Formula; System; Functional; Remark; Result
hydroxylated anatase TiO2(001), with 4.7 terminal OH per nm²; "surface O atom (bonded to Ti, and to Si of the adsorbate; accepting an H bond from O; 0.1 Å above the adsorbate-free surface's top heavy atom) beside the adsorbed product of the step O-H* + SiMe3(NMe2) → O-SiMe3* + HNMe2, coverage 0.78 per nm²"; PBEsol ΔSCF on r2SCAN+rVV10 geometries; "its lab check passed, but had no case like this; the real surface's full reconstruction is left out; the product may have lower forms"; "oxygen 1s ionisation energy referred to the adsorbate-free surface's vacuum level after calibration against a single measured line 536.34 eV; O 1s binding energy shift relative to the substrate peak 0.65 eV"
bare Ir(111); "O atom (in H2O; bonded to 2 H, and to Ir of the surface; donating an H bond to O) of reacted H2O2 (split into H2O (on Ir) and O (on Ir)), coverage 0.98 per nm²"; RPBE ΔSCF on r2SCAN+rVV10 geometries; other products may be lower; binding energy of the O 1s photoemission line (zero at the Fermi level, calibrated using one measured line) 533.19 eV
(101)-oriented α-cristobalite SiO2 with a single-silanol surface concentration of 4.9 × 10¹⁴ cm⁻²; "surface O atom (bonded to Si, and to Si of the adsorbate; 0.1 Å above the adsorbate-free surface's top heavy atom) beside the adsorbed product of the step O-SiH2(NEt2)* → O-SiH2(NHEt)* + CH2=CH2 (earlier: SiH2(NEt2)2 binds at O-H and loses NEt2 as HNEt2), adsorbed at an areal density of 0.61/nm²"; HSE06 ΔSCF on r2SCAN+rVV10 geometries; "its lab check passed, but had no case like this; the product may have lower forms"; "oxygen 1s ionisation energy referred to the adsorbate-free surface's vacuum level after calibration against a single measured line 537.95 eV; O 1s binding energy shift relative to the substrate peak 0.00 eV"
bare AlN(10-10); O atom (bonded to C, and to Al of the surface) of intact adsorbed acetylacetone (enol), coverage 1.08 per nm²; HSE06 ΔSCF on r2SCAN+rVV10 geometries; "its lab check passed, but had no case like this; at best metastable, as a reacted form is lower"; oxygen 1s ionisation energy referred to the adsorbate-free surface's vacuum level after calibration against a single measured line 536.25 eV
bare non-crystalline InGaZnO4; "surface O atom (bonded to Ga, and to C of the adsorbate; 0.4 Å above the adsorbate-free surface's top heavy atom) beside intact adsorbed W(CO)6, adsorbed at an areal density of 0.86/nm²"; r2SCAN ΔSCF on r2SCAN+rVV10 geometries; "its lab check passed, but had no case like this; one small patch, and a learned potential made the glass; a bond of the surface opens"; "oxygen 1s ionisation energy referred to the adsorbate-free surface's vacuum level after calibration against a single measured line 537.78 eV; O 1s binding energy shift relative to the substrate peak 1.74 eV; O 1s initial-state shift vs. the substrate line 1.05 eV; final-state (screening) contribution to the O 1s binding energy shift from the substrate line 0.69 eV"
pristine (0001) facet of hexagonal-phase La2O3; "surface O atom (bonded to 4 La; 0.7 Å below the adsorbate-free surface's top heavy atom) beside reacted MeOH (split into CH3O (on La) and H (on La and O)), adsorbed at an areal density of 0.83/nm²"; r2SCAN ΔSCF on r2SCAN+rVV10 geometries; "its lab check passed, but had no case like this; other products may be lower; a little less sure, as it converged slowly"; oxygen 1s ionisation energy referred to the adsorbate-free surface's vacuum level after calibration against a single measured line 533.10 eV
hydroxylated α-Al2O3(0001), with 15.3 bridging OH per nm²; "surface O atom (bonded to H and Al, and to Ta of the adsorbate; donating 2 H bonds to O; 0.4 Å above the adsorbate-free surface's top heavy atom) beside intact adsorbed TaF5, coverage 0.73 per nm²"; HSE06 ΔSCF on r2SCAN+rVV10 geometries; "its lab check passed, but had no case like this; a bond of the surface opens"; "oxygen 1s ionisation energy referred to the adsorbate-free surface's vacuum level after calibration against a single measured line 536.47 eV; O 1s binding energy shift relative to the substrate peak 2.32 eV"
H/Ru(0001) (1 ML, fcc hollow); O atom (bonded to C) of intact adsorbed CO, adsorbed at an areal density of 0.99/nm²; PBEsol ΔSCF on r2SCAN+rVV10 geometries; -; binding energy of the O 1s photoemission line (zero at the Fermi level, calibrated using one measured line) 532.38 eV
monoclinic HfO2(-111) hydroxylated to 2.3 bridged and 2.3 terminal OH groups/nm²; "surface O atom (bonded to H and 2 Hf; 0.3 Å below the adsorbate-free surface's top heavy atom) beside intact adsorbed O3, adsorbed at an areal density of 0.76/nm²"; PBEsol ΔSCF on r2SCAN+rVV10 geometries; its lab check passed, but had no case like this; "oxygen 1s ionisation energy referred to the adsorbate-free surface's vacuum level after calibration against a single measured line 536.33 eV; O 1s binding energy shift relative to the substrate peak 0.98 eV"
clean RuAl(110) surface; "O atom (in C4O4W; bonded to C, and to Ru of the surface; O-C 1.22 Å, O-surface Ru 2.27 Å) of reacted W(CO)6 (split into C4O4W (on Al and Ru) and 2 × CO (on Ru)), adsorbed at an areal density of 1.00/nm²"; RPBE ΔSCF on r2SCAN+rVV10 geometries; "its lab check passed, but had no case like this; other products may be lower"; binding energy of the O 1s photoemission line (zero at the Fermi level, calibrated using one measured line) 531.02 eV
gaseous trifluoroacetic acid (CF3COOH); O atom (bonded to H and C), isolated molecule; RPBE ΔSCF on r2SCAN+rVV10 geometries; -; "O 1s ionization potential (IP, relative to vacuum, aligned to one experimental line) 541.17 eV; O 1s core-level shift with respect to O bound to 2 H atoms in gaseous H2O 1.27 eV"
dimerized (100) surface of Si0.5Ge0.5 with (2×1) periodicity and one hydrogen atom adsorbed on each dimer atom; "O atom (in OH; bonded to H, and to Si of the surface; one of 2 alike) of reacted H2O2 (split into 2 × OH (on Si)), adsorbed at an areal density of 0.82/nm²"; PBEsol ΔSCF on r2SCAN+rVV10 geometries; "one random arrangement of the alloy; other products may be lower"; oxygen 1s ionisation energy referred to the adsorbate-free surface's vacuum level after calibration against a single measured line 536.62 eV
hydroxylated MgO(111) surface with 13.1 bridging OH groups per nm²; "surface O atom (bonded to 2 H; accepting 2 H bonds from O, donating an H bond to F; 2.3 Å above the adsorbate-free surface's top heavy atom) beside reacted HF (split into F (on Mg) and H2O (with OH from the slab, with no bond to the surface)), adsorbed at an areal density of 1.09/nm²"; r2SCAN ΔSCF on r2SCAN+rVV10 geometries; "its lab check passed, but had no case like this; other products may be lower"; "oxygen 1s ionisation energy referred to the adsorbate-free surface's vacuum level after calibration against a single measured line 536.94 eV; O 1s binding energy shift relative to the substrate peak 4.71 eV; O 1s initial-state shift vs. the substrate line 2.99 eV; final-state (screening) contribution to the O 1s binding energy shift from the substrate line 1.72 eV"
fluorinated bixbyite In2O3(111), with 3.4 bridging F per nm²; -; r2SCAN ΔSCF on r2SCAN+rVV10 geometries; its lab check passed, but had no case like this; interior O 1s XPS peak position (ca. 4 Å deep) on a vacuum-referenced binding-energy scale calibrated with one measured line 535.39 eV
clean GaAs(110) surface; O atom (bonded to H and C) of intact adsorbed acetic acid, adsorbed at an areal density of 0.74/nm²; r2SCAN ΔSCF on r2SCAN+rVV10 geometries; "its lab check passed, but had no case like this; less sure, as electrons probably drifted into a level that the hole pulls down"; oxygen 1s ionisation energy referred to the adsorbate-free surface's vacuum level after calibration against a single measured line 538.98 eV
clean NiAl(110) surface; "O atom (in C3NiO3; bonded to C; O-C 1.14 Å) of reacted Ni(CO)4 (split into C3NiO3 (on Al and Ni) and CO (on Ni)), adsorbed at an areal density of 1.08/nm²"; RPBE ΔSCF on r2SCAN+rVV10 geometries; "its lab check passed, but had no case like this; other products may be lower; a charge-transfer final state, so the main line may lie higher"; binding energy of the O 1s photoemission line (zero at the Fermi level, calibrated using one measured line) 532.80 eV
Mo(110), with half a layer of O in threefold hollows (2×1); "surface O atom (bonded to 3 Mo, and to Si of the adsorbate; 0.3 Å above the adsorbate-free surface's top heavy atom) beside reacted SiHCl3 (split into Cl2HSi (on O) and Cl (on Mo)), coverage 0.89 per nm²"; r2SCAN ΔSCF on r2SCAN+rVV10 geometries; "its lab check passed, but had no case like this; other products may be lower"; binding energy of the O 1s photoemission line (zero at the Fermi level, calibrated using one measured line) 531.89 eV
O-enriched TiN(001)/monoclinic ZrO2(010)/TiN(001) heterostructure (O excess of 5.5 nm⁻²); "O atom (bonded to 1 Al at 2.00 Å and 5 Ti at 2.23 to 2.38 Å; bonded to the added Al; in the electrode's outer plane) at Al on N's site (2.0 Å into the monoclinic ZrO2(010) from the electrode's outer plane) in a stack"; PBEsol ΔSCF on r2SCAN geometries; "atoms' shifts narrowly missed their lab check; one small model of the interface; includes a wider rearrangement of the stack; atoms move off their sites; the oxide's binding energies are probably too high"; oxygen 1s photoelectron binding energy E_b below the Fermi level, calibrated to one experimental reference line 530.94 eV
uncovered (111) face of rhodium; O atom (bonded to O, and to 2 Rh of the surface) of intact adsorbed O2, adsorbed at an areal density of 1.01/nm²; r2SCAN ΔSCF on r2SCAN+rVV10 geometries; -; binding energy of the O 1s photoemission line (zero at the Fermi level, calibrated using one measured line) 531.20 eV
Si(100)-(2×1), with one OH and one H on each dimer, and every OH on the same side of the row; "O atom (in CO; bonded to C) of reacted CO (inserted into a surface Si-Si bond), coverage 0.85 per nm²"; HSE06 ΔSCF on r2SCAN+rVV10 geometries; "other products may be lower; less sure, as electrons probably drifted into a level that the hole pulls down"; oxygen 1s ionisation energy referred to the adsorbate-free surface's vacuum level after calibration against a single measured line 535.41 eV
clean TiN(100) surface; "O atom (bonded to H and C, and to Ti of the surface; donating an H bond to O) of intact adsorbed hexafluoroacetylacetone (enol), adsorbed at an areal density of 0.86/nm²"; RPBE ΔSCF on r2SCAN+rVV10 geometries; "its lab check passed, but had no case like this; at best metastable, as a reacted form is lower"; binding energy of the O 1s photoemission line (zero at the Fermi level, calibrated using one measured line) 533.35 eV
β-Si3N4(0001) surface with 6.0 NH2 and 6.0 NH groups per nm²; "O atom (bonded to C and Hf; one of 4 alike) of intact adsorbed Hf(OEt)4, adsorbed at an areal density of 0.67/nm²"; PBEsol ΔSCF on r2SCAN+rVV10 geometries; its lab check passed, but had no case like this; oxygen 1s ionisation energy referred to the adsorbate-free surface's vacuum level after calibration against a single measured line 535.28 eV
O-enriched TiN(001)/monoclinic HfO2(010)/TiN(001) heterostructure (O excess of 3.7 nm⁻²); "O atom (bonded to 1 Ti at 1.77 Å and 1 Hf at 1.93 Å with an angle of 145°; 2.9 Å from the defect's centre; 1.8 Å into the monoclinic HfO2(010) from the electrode's outer plane) at Al on Hf's site (3.3 Å into the monoclinic HfO2(010) from the electrode's outer plane) in a stack"; LAK ΔSCF on r2SCAN geometries; "atoms' shifts narrowly missed their lab check; one small model of the interface; the oxide's binding energies are probably too high"; oxygen 1s photoelectron binding energy E_b below the Fermi level, calibrated to one experimental reference line 529.70 eV
bare Co(0001); "O atom (in C5MoO5; bonded to C and Mo) of reacted Mo(CO)6 (split into C5MoO5 (on Co) and CO (on Co)), coverage 1.19 per nm²"; r2SCAN ΔSCF on r2SCAN+rVV10 geometries; "its lab check passed, but had no case like this; other products may be lower"; binding energy of the O 1s photoemission line (zero at the Fermi level, calibrated using one measured line) 531.10 eV